Task: estimate the DFT-r2SCAN result for Ba2SeS2 in C2/m.
Answer: atomic volume 31.3 Å^3/atom

Q: What does LAK give for Ge2BiInTe5 in Cm (remark: doubtful: it includes the strain energy of another functional's geometry)?
A: The ΔHf is -0.07 eV/atom.

Task: estimate the DFT-HSE06 result for ordered NaSn0.5Ge0.5Cl3 in R3 (-1.5% strain applied along the [1-100] axis).
Answer: theoretical lowest direct band-gap energy E_dir 4.710 eV

Task: estimate the r2SCANh result for AcSBr in P4/nmm (+2.4% uniaxial strain along [001]).
Answer: theoretical VBM–CBM gap 4.17 eV

Task: estimate the HSE03 result for nickel monoboride in Cmcm (shear strain of +4.5% between the [010] and [100] directions).
Answer: theoretical VBM–CBM gap 0.00 eV
Experiment gives unstrained NiB (Cmcm) a band gap of 0 eV (metallic, no gap).

Task: estimate the DFT-HSE06 result for In3BN4 in P-43m (under an applied pressure of 9 GPa).
Answer: theoretical lowest direct band-gap energy E_dir 1.601 eV

Q: What does DFT-HSE06 give for ordered BeGeP1.5Sb0.5 in C2?
A: The electron band mass is 0.33 mₑ.

Q: What does DFT-HSE06 give for ZrHfRu in I4mm (remark: doubtful: it includes the strain energy of another functional's geometry)?
A: The ΔHf is -0.55 eV/atom.

Task: estimate the DFT-HSE06 result for CaIn2SnO6 in R3 (+1.5% biaxial strain in (10-10), no Poisson relaxation).
Answer: theoretical lowest direct band-gap energy E_dir 3.198 eV

Q: What does DFT-r2SCAN give for Sc2H2ClBr3 in P3m1?
A: The theoretical lowest direct band-gap energy E_dir is 3.188 eV.

Q: What does B3LYP+SOC give for LuIrF6 in R-3?
A: The atomic volume is 17.7 Å^3/atom.

Task: estimate the DFT-PBEsol result for Mn3Mo in Immm ((001) biaxial strain, ε = -0.8%).
Answer: cell parameter a 3.030 Å, length of lattice vector b 3.946 Å, unit-cell edge length c 7.919 Å, density 9.146 g/cm3, mean nearest-neighbour distance 2.485 Å and d_min(Mo–first shell) 2.488 Å